Formula; Theory; Bulk elastic modulus [GPa]; experiment
γ-TiAl; PET-OMAD-S (machine-learned potential); 107; TiAl (γ, P4/mmm): bulk modulus 111 GPa